Calculated properties

* I adsorbed on clean Ir(100), coverage 6.8 nm⁻², 1.18 nm^2 surface supercell: r2SCAN+rVV10 number of cleaved back bonds in the supercell 0
* 4H-SiC(000-1) with one H per top C atom, after an uptake of 2.0 O nm⁻², 0.98 nm^2 surface supercell: r2SCAN+rVV10 (remark: a rebuilt layer, which a real surface needn't reach; on the hexagonally stacked one of this polytype's two terraces) number of cleaved back bonds in the supercell 3
* Br adsorbed on clean Rh(111), coverage 5.4 nm⁻², 0.75 nm^2 surface supercell: r2SCAN+rVV10 (remark: r2SCAN+rVV10's magnetism here may be an artefact) number of cleaved back bonds in the supercell 0
* initially bare tetragonal SrTiO3(001), TiO2-ended, after replacing 5.0 O per nm² by S, 1.21 nm^2 surface supercell: r2SCAN+rVV10 (remark: a rebuilt layer, which a real surface needn't reach) number of cleaved back bonds in the supercell 9